First-principles data

LDA run on CsAuCdTe2 (space group Cmme) finished: mean atomic volume = 33.5 Å³ per atom
r2SCAN run on Li3NbV2Co3Al3 (space group Imm2) finished: mean atomic volume = 12.2 Å³ per atom
SOGGA run on Al3P2Sb (space group I-4m2), +2% isotropic strain within the (001) plane finished: mean atomic volume = 23.3 Å³ per atom
PBEsol run on Y3Tl3S3TeSe2 (space group Cm) finished: mean atomic volume = 27.3 Å³ per atom
r2SCAN run on BaPdP (space group P63/mmc) finished: mean atomic volume = 24.4 Å³ per atom
LDA run on iodine bromide (space group P21/c), P = 3 GPa finished: mean atomic volume = 29.0 Å³ per atom
HSE06 run on InAlS2 (indium aluminum sulfide) (space group I4/mcm) finished: mean atomic volume = 22.9 Å³ per atom
PET-OMat-S (machine-learned potential) run on Ti2SeS (space group Imma) finished: mean atomic volume = 18.2 Å³ per atom